DFT results

ordered CdSe<sub>0.375</sub>Te<sub>0.625</sub> [Pm], Pm chemical order, 46% hetero-pairs by LAK => computed min. direct gap 0.945 eV
tetragonal CsPb2Cl5 [I4/mcm], on the lattice of CsPb2Br5 by HSE06@PBE => computed min. direct gap 4.891 eV
CuBiS2 [R-3m], on the lattice of CuBiSe2 by PBEsol => computed min. direct gap 0.864 eV; vs observed: unstrained CuBiS2 (Pnma): band gap = 1.65 eV
ordered K<sub>0.5</sub>Li<sub>0.5</sub>NbO<sub>3</sub> [R3] by WC => computed min. direct gap 3.901 eV